DFT results

As measured, SnO (P4/nmm) has a formation enthalpy of -68.4 kcal/mol (single crystal, 298 K). cubic SnO [P2₁3] was studied in optB86b-vdW, where its formation energy from the elements equals -1.32 eV atom⁻¹.